First-principles data

compound & symmetry & theory & result \\
\hline
V$_{12}$CrGa$_3$ intermetallic & Pmmm & r²SCAN & electrons per atom (filled shells, V 3d) 4.0; band centre from the Fermi level (filled shells, V 3d) -1.51 eV; electrons per atom (filled shells, Cr 3d) 5.1; band centre from the Fermi level (filled shells, Cr 3d) -1.86 eV; electrons per atom (filled shells, Ga 4s) 1.2; band centre from the Fermi level (filled shells, Ga 4s) -7.31 eV \\
KLiZrCl6 & P-31c & r2SCAN+rVV10 & distance to the next valence band 0.00 eV \\
Pd$_6$CuAl$_5$ intermetallic & Immm & r²SCAN & volume 14 Å³/atom \\
La$_3$CuAl$_2$O$_9$ (lanthanum copper aluminum oxide) & P$\bar{3}$m1 & r²SCAN & field gradient Vzz (Cu) 0.191 ×10²¹ V/m²; field gradient's asymmetry (Cu) 0.68; quadrupole coupling size (Cu) 1.02 MHz; highest NQR line (Cu) 0.547 MHz; field gradient Vzz (Al) 0.052 ×10²¹ V/m²; field gradient's asymmetry (Al) 0.23 \\
Ho(C$_2$O$_4$)F·4H$_2$O & C2/c & r2SCAN+rVV10 & density 2.76 g/cm³ \\
CrRhPt$_2$ intermetallic & P4/mmm & r²SCAN & nearest neighbours (Cr–Rh) 2.72 Å; nearest neighbours (Pt–Pt) 2.72 Å \\
V$_{12}$GaGe$_3$ (vanadium gallium germanide) & Pmmm & r²SCAN & states at the Fermi level 1.20 per eV per atom \\
Nb$_2$V$_4$Sn$_3$C$_3$ (niobium vanadium tin carbide) & C2/c & r²SCAN & net moment 0.0 μB/atom \\